Task: estimate the HSE06+D3(BJ) result for VPtS4 (space group C2/m).
Answer: calculated band gap 0.00 eV

Task: estimate the HSE06 result for a (110) film of GaGe2Bi (roughly 8 Å in thickness, outermost Bi sites occupied by Sb).
Answer: calculated band gap 0.00 eV

Task: estimate the HISS result for the (100) surface plane of TiCu4 (space group Pnma) (film thickness 8.9 Å).
Answer: calculated band gap 0.00 eV

Task: estimate the HISS+SOC result for Hf7Ti5N16 (space group Pm).
Answer: calculated band gap 2.10 eV

Task: estimate the HSE06 result for the (11-20) surface plane of CdHg2Zn2S5 (space group R3m) (film thickness 8.0 Å).
Answer: calculated band gap 2.30 eV

Q: What does HSE06 give for PbCd3Se2TeS (space group Fmm2)?
A: The calculated band gap is 1.54 eV.

Q: What does HSE06 give for the (001) surface plane of Mg2PdSn2 (space group I4_1/amd) (film thickness 19.6 Å)?
A: The calculated band gap is 0.00 eV.

Q: What does HISS give for the (110) surface plane of LiScIrSb (space group F-43m) (film thickness 9.0 Å)?
A: The calculated band gap is 0.00 eV.